{"compound": "AgSn2TeSe3", "space_group": "R-3m", "method": "DFT-PBEsol", "DOS within ~0.4 eV of E_F [states/eV per atom]": 0.402}
{"compound": "Hg2Mg7ZnSe2Te8", "space_group": "No. 8", "method": "DFT-PBEsol", "E_f [eV per atom]": -0.69}